Computed values

At the rev-vdW-DF2 level, the band of the bend of SiH bonded to three Si (6 modes per cell) at the reacting site after the step SiH2Cl2(g) → SiHCl2* + H* (at two bonded surface atoms (bare Si and bare Si)) on H/Si(110) (H-capped everywhere but the reacting site) (A_cell = 1.3 nm²) (remark: the product may have lower forms) shows an intensity-weighted centroid of the harmonic frequencies of 611 1/cm.
At the rev-vdW-DF2 level, the band of the scissor of CH2 bonded to C and Si (one mode per cell) at the reacting site after the step O-H* + Si(nPr)(OMe)3 → O-Si(nPr)(OMe)2* + MeOH on Q³ α-cristobalite SiO2(101) surface (4.9 SiOH nm⁻²) (A_cell = 1.6 nm²) (remark: such values missed their lab check in r2SCAN+rVV10; the product may have lower forms) shows a harmonic frequency ω of 1391 1/cm.